[r2SCAN] scheelite-type PbWO4 (space group I41/a), (101) surface: specific surface energy = 0.3 J/m^2